Computed values

rutile SnO₂, Ag_Sn, charge 0, spin 1/2, about C2h symmetry, nucleus: Ag with 6 O at 2.02 to 2.17 Å, part of the defect and with the most spin
functional: DD-PBE0 on HSE06 geometries
∫(ρ↑ − ρ↓) dV over the atom's Voronoi cell: 0.340 electrons

SiO2 on Si(111), Si atom (bonded to 3 Si at 2.31 Å; 0.0 Å from the defect's centre; 1.5 Å into the Si from the interface) at a Si dangling bond (backed by three Si, a centre of the Pb family) (charge +1; 1.5 Å into the Si from the interface) in a stack
functional: hybrid DFT (HSE06)
remark: one small model of the interface
q_IAO(Si) in the ground state: 0.27 e

Ga_Hf near the a-HfO₂/a-In₃GaZn₂O₈ interface, layer: amorphous HfO₂, distance from interface 2: 5.8 Å, bonded atoms: 6 O
functional: DFT (r2SCAN)
remark: one site in one model; shallow levels aren't counted
energetically favored charge state with the Fermi level at the top of the valence band of amorphous In₃GaZn₂O₈: 1 e
stable charge state with the Fermi level at the conduction band minimum of a-In₃GaZn₂O₈: -1 e

gas-phase reaction CuI + SiCl₃ → Cu + SiCl₃I
functional: ωB97M-V//ωB97X-D3(BJ)
remark: this method missed its lab check on transition metals' reaction enthalpies
heat of reaction ΔH at 298 K: -30.5 kJ/mol
ΔG of reaction at 100 °C and 1 bar: -12.8 kJ/mol
ΔG of reaction at 200 °C and 1 bar: -8.0 kJ/mol
ΔG of reaction at 300 °C and 1 bar: -3.3 kJ/mol
ΔG of reaction at 400 °C and 1 bar: 1.3 kJ/mol

Cl_O defect in amorphous InGaZnO₄ with a low mass density of 5.53 g cm⁻³, site average
functional: DD-PBE0
remark: a learned potential made the glass; not checked against measurements; a lower hop is often missed; one hop doesn't show how mobile it is; the sites that gave a value needn't be typical
smallest single-hop migration energy barrier for Cl at charge +1: 0.99 eV

bulk ZnO (P63mc) in which vanadium occupies 6.25% of the zinc positions (impurity density 2.6×10²¹ cm⁻³), neutral dopants in a periodic supercell, undoped r2SCAN lattice parameters, without SOC
functional: HSE06 on r2SCAN geometries
remark: not checked against measurements
calculated intrinsic band gap of the host material: 2.514 eV

hydroxylated m-HfO₂(1̄11) with 2.3 terminal and 2.3 bridging OH groups per nm², reaction O-H* + Mn(iPr-amd)2 → O-Mn(iPr-amd)* + HiPr-amd (first ligand exchange; iPr-amd = N,N'-diisopropylacetamidinato), surface supercell of 1.31 nm²
functional: RPBE//r2SCAN+rVV10
remark: r2SCAN+rVV10 missed its lab check on barriers; a barrierless path may exist; crowded by its periodic images
surface reaction barrier from the adsorbed reactant, E_act: -0.08 eV
apparent activation energy (TS relative to the separated reactants): 1.61 eV
reverse activation energy from the adsorbed products: 0.22 eV

α-cristobalite SiO2(101) with 4.9 F per nm², ligand transfer F* + PCl3 → Cl* + PFCl2, which hands Cl to a top Si atom (originally bonded to 3 O and 1 F), 1.63 nm² cell
functional: transition-state theory on ωB97M-V//r2SCAN+rVV10 with a CCSD(T) cluster correction
remark: r2SCAN+rVV10 missed its lab check on barriers
log10 of the rate per vacant site in s⁻¹ for barrier crossing from the gas phase, 1 Torr and 150 °C: -24.7
log10 of the rate per vacant site in s⁻¹ for barrier crossing from the gas phase, 1 Torr and 250 °C: -19.8
log10 of the rate per vacant site in s⁻¹ for barrier crossing from the gas phase, 1 Torr and 350 °C: -16.4
log10 of the kinetic constant in s⁻¹ for the adsorbed molecule passing over the barrier at 150 °C: -17.1
log10 of the kinetic constant in s⁻¹ for the adsorbed molecule passing over the barrier at 250 °C: -11.6
log10 of the kinetic constant in s⁻¹ for the adsorbed molecule passing over the barrier at 350 °C: -7.8

bare β-Ga2O3(010), reaction GaCl3(CO)* + CO(g) → GaCl3(CO)2* at a top Ga atom (originally bonded to 3 O), 1.37 nm² cell
functional: r2SCAN+rVV10
remark: not checked against measurements; a state may be metastable; the surface is metastable, as it has a lower form
reaction energy ΔE for taking up the ligand: 0.09 eV

amorphous Ga-Zn oxide (Ga:Zn = 1:2), Ga atom (neighbours O at 1.90, 1.91, 1.97 and 2.08 Å; H at 1.59 Å; nearest metal Ga at 2.90 Å; 1.59 Å from the defect) at an O vacancy holding two H (charge +2; as one H on metal and a hydroxyl; the missing O was bonded to 2 Ga and 1 Zn; nearest metals Ga at 1.9 Å, Ga at 1.9 Å, Ga at 2.9 Å, Zn at 3.0 Å and Zn at 3.3 Å)
functional: HSE06 on r2SCAN geometries
remark: such values missed their lab check; a learned potential made the glass
C_Q(⁷¹Ga): 17.1 MHz
EFG asymmetry parameter η: 0.86

the aqueous cleavage of the Si-O bond of Si(OH)3-OB(OH)2 (a cluster model of borosilicate glass) by HF with HCl, 3 further explicit waters, etchant at 1 mol/L, its parts already together, associative path
functional: ωB97M-V/SMD//B3LYP-D4
remark: this method missed its lab check
product complex (PC) electronic energy relative to infinitely separated reactants: -84.5 kJ/mol

TiN [Fm-3m], (243) surface, unreconstructed, vicinal to Ti-ended (111), lowest-energy edge termination in PBEsol at midway chemical potentials, whose least coordinated atom is Ti with 3 neighbours, with 1 more N atom per period than the crystal and its terraces would have
functional: LDA on rescaled PBEsol geometries
remark: not checked against measurements
surface energy σ (chemical potentials midway between the pure elements' limits): 3.76 J/m²

SiGe (F-43m) at 6.25% V occupancy of the Ge site (1.5×10²¹ V atoms per cm³), ordered alloy, neutral dopants in a periodic supercell, undoped r2SCAN lattice parameters, without SOC
functional: TASK on r2SCAN geometries
remark: not checked against measurements
calculated mean energy of the majority-spin in-gap impurity band above the valence band maximum: 1.16 eV
calculated offset from the valence band maximum to the bottom of the majority-spin in-gap dopant band: 1.01 eV
calculated height of the majority-spin in-gap dopant band top above the VB edge: 1.59 eV
electron filling of the in-gap majority-spin dopant band: 0.0 %
degree of localisation on V of the majority-spin impurity band in the gap: 58 %
degree of localisation of the majority-spin in-gap impurity band on the atoms neighbouring V: 10 %

intermediate in the aqueous oxidation of the Si-Si bond of SiF3-SiH3 (a cluster model of silicon) by H2O2 with HCl, 3 further explicit waters, etchant at 1 mol/L, its parts already together, multistep oxidation; at this point: adduct
functional: ωB97M-V/SMD//B3LYP-D4
Wiberg bond index of the Si–Si bond to the leaving group: 0.88
q_IAO(central Si): 1.64 e
IAO charge on the leaving Si: 0.29 e
WBI of the newly formed Si–O bond: 0.49

cubic ordered In₀.₂₅Al₀.₇₅As [#215], Ptᵢ, atomically ordered alloy
functional: hybrid DFT (HSE06)
Pt–As nearest-neighbour bond length for charge +1: 2.34 Å
Pt–Al nearest-neighbour bond length for charge 0: 2.46 Å
Pt–Al nearest-neighbour bond length for charge -1: 2.43 Å

diamond (C), nearest-neighbor Cᵢ–Ge_C pair, charge +1, spin 1/2, about C1 symmetry, nucleus: Ge with 4 C at 1.78 to 1.82 Å, part of the defect, 2.38 Å from the atom with the most spin
functional: DD-PBE0 on HSE06 geometries
remark: the isotropic part lacks core polarization
isotropic component of the germanium-73 hyperfine tensor: 2.99 MHz
⁷³Ge anisotropic hf coupling A_aniso (A∥ = A_iso + 2A_aniso): -0.34 MHz